Simulation summary

| Crystal | Space group | Functional | Result |
|---|---|---|---|
| BeNb$_{2}$SiO$_{8}$ | I$\bar{4}$m2, No. 119 | HSE06 | theoretical smallest valence-to-conduction band separation at the same k-point 4.06 eV; theoretical E$_{gap}$ with SO coupling 3.96 eV; volumetric mass density 4.99 g/cm^3; signed distance to the hull of all other phases (positive above) 98 meV atom⁻¹ |
| BaTi(CN$_{2}$)F$_{4}$ | C2/m, No. 12 | r2SCANh | theoretical smallest valence-to-conduction band separation at the same k-point 2.95 eV; theoretical E$_{gap}$ with SO coupling 2.93 eV; volumetric mass density 3.90 g/cm^3; signed distance to the hull of all other phases (positive above) 133 meV atom⁻¹ |
| MgHfO$_{3}$ (magnesium hafnate) | R3c, No. 161 | HSE06 | theoretical smallest valence-to-conduction band separation at the same k-point 6.94 eV |
| ordered Sn$_{0.5}$Ge$_{0.5}$SbTe | P3m1, No. 156 | HSE06 | theoretical smallest valence-to-conduction band separation at the same k-point 0.37 eV |